tetragonal Sr2Pb2EuCu3O8 [No. 123] was studied in r2SCAN, where its volume equals 14.4 Å³ per atom. Rb3K2Fe2F9 [C2/c] was studied in r²SCAN+U, where its volume equals 17.3 Å³ per atom.